Computed values

## hexagonal Pt-In compound Pt$_{3}$In$_{2}$ (P6$_{3}$/mmc, no. 194), $\mathrm{Mg_{In}}$ (site 1 of 3), 1 in 16
MS1 results
remark: doubtful: it includes the strain energy of another functional's geometry
substitutional energy: -0.37 eV

## tetragonal strontium palladium silicide (SrPd$_{2}$Si$_{2}$) (I4/mmm, no. 139), (100) slab, 8.5 Å film
r2SCAN meta-GGA results
DOS within ~0.2 eV of E$_{F}$: 0.594 states/eV per atom